First-principles data

ZnZr₃O(130) (Cmcm) was studied in the study of adsorption in HSE06+D4 (starting from r2SCAN's structures), where its adsorption energy of hydrogen from HSE06 with the D4 dispersion correction equals -1.30 eV.
Within r²SCAN, Al2SiTe (C2/m) is found to have a mass density of 3.28 g cm⁻³, an E_compound − E_competing phases of 36 meV atom⁻¹ and a crystal binding energy relative to isolated atoms of 3.73 eV/atom.
B2 AlPd(110) (Pm3̄m) was studied in RPA, on RPBE's structures, where its CO adsorption energy (RPA) equals -0.09 eV.
Within r²SCAN, Ta₆C₃N(101̄7) (R3) is found to have a surface energy per unit area of 3.10 J m⁻².
Rh₂MnO₄ (Fd3̄m) was studied in r2SCAN+U, where its shear modulus equals 51 GPa and its Young's modulus equals 139 GPa.
Zn₃Ni₄Mn(101) (I4/mmm) (slab: large) was studied in RPBE, where its RPBE-calculated hydrogen adsorption energy ΔE_H* equals -0.559 eV, its ΔE_CO* (RPBE) equals -1.08 eV and its ΔE_H* − ΔE_CO* from RPBE equals 0.52 eV.
Within HSE06, Ti₁₁Ba₂O₂₄ (P1) is found to have a calculated band-gap energy (incl. SOC) of 4.40 eV, a mass density of 4.39 g cm⁻³ and an E_compound − E_competing phases of 30 meV atom⁻¹.
Al₂Au₂Th (P4/nmm) was studied in r²SCAN, where its formation energy from the elements equals -0.77 eV/atom.
Within r²SCAN, the (221) surface of Y3Si2 (P4/mbm) is found to have a work function Φ of 3.33 eV.
Within r²SCAN, Sc17NbMo3O36 (P1) (remark: the magnetic order is undecided) is found to have a maximum local magnetic moment of 0.50 μB, a magnetic polarization J of 0.04 T and an energy of the lowest non-ferromagnetic order relative to the ferromagnetic state of 0.0 meV per magnetic atom.
Zr₂CBi (P6₃/mmc) was studied in r²SCAN, where its net spin moment equals 0.00 Bohr magnetons per atom.
Within PBEsol, Ga₂Ti₆C (P3̄m1) is found to have a net spin moment of 0.00 Bohr magnetons per atom.